Simulation summary

Calculations on BeZn$_3$S$_2$Se$_2$ [Amm2] with HSE06 yield a conduction-band effective mass of 0.21 m_e.
Calculations on TlPSSe$_2$ [Immm] with LDA (remark: doubtful: it relaxed to a cell whose proportions differ from the given one's by over 8%) yield a conduction-band effective mass of 0.52 m_e.